Computed values

With r²SCAN, we obtain for Ta₅Ru intermetallic (space group C2/m) a DOS within ~0.2 eV of EF of 0.671 states/eV per atom. Calculations on a (001) slab of AgAl intermetallic (space group P2₁/m) (13.3 Å thick layer) with HSE06 (remark: doubtful) yield a DOS within ~0.2 eV of EF of 0.218 states/eV per atom. With PBEsol, we obtain for ScHf₄Zn₅ intermetallic (space group P4/mmm) a DOS within ~0.2 eV of EF of 0.525 states/eV per atom. With MGGAC, we obtain for a (100) slab of Hf₄Fe intermetallic (space group I4/m) (11.5 Å thick layer) a DOS within ~0.2 eV of EF of 0.842 states/eV per atom, a spin polarization around the Fermi energy of -0.78 % and a highest spin magnetic moment among all atomic sites of 1.328 μB. With SOGGA, we obtain for ThCr2Si2-type SmCo₂Si₂ a DOS within ~0.2 eV of EF of 1.930 states/eV per atom, a spin polarization around the Fermi energy of 72.76 % and a highest spin magnetic moment among all atomic sites of 5.290 μB. Calculations on a (110) slab of ZrRuFeSn intermetallic (space group F-43m) (4.4 Å thick layer) with PBEsol yield a DOS within ~0.2 eV of EF of 1.049 states/eV per atom, a spin polarization around the Fermi energy of -67.68 % and a highest spin magnetic moment among all atomic sites of 1.541 μB. With r²SCAN, we obtain for a (100) slab of CaNi₂Cu₄ intermetallic (space group I4/mmm) (9.3 Å thick layer) a DOS within ~0.2 eV of EF of 0.638 states/eV per atom. With HSE03, we obtain for the (11-20) surface of RuNiCu2 (space group R3m) (3.9 Å film) (remark: doubtful: the cells may be in different spin or electronic states, so their differences needn't come from the stated change) a DOS within ~0.2 eV of EF of 0.310 states/eV per atom. Calculations on a (001) slab of CoCu₂ intermetallic (space group I4/mmm) (5.5 Å thick layer) with PBEsol yield a DOS within ~0.2 eV of EF of 0.910 states/eV per atom, a spin polarization around the Fermi energy of -60.33 % and a highest spin magnetic moment among all atomic sites of 1.591 μB. With HSEsol, we obtain for a film, in (001) orientation, of BaMg₂Au intermetallic (approximately 13 Å thick, indexed in the unit cell of the ordered structure) a DOS within ~0.2 eV of EF of 0.445 states/eV per atom. Calculations on the (110) surface of Zr3Nb2N5 (space group C2/m) (12.0 Å film) with BEEF-vdW yield a DOS within ~0.2 eV of EF of 0.364 states/eV per atom. With r²SCAN, we obtain for a (110) slab of AgIn₄ intermetallic (space group I4/m) (14.6 Å thick layer) (remark: doubtful: the k-mesh, or the interpolation on it, may be too coarse) a DOS within ~0.2 eV of EF of 0.446 states/eV per atom.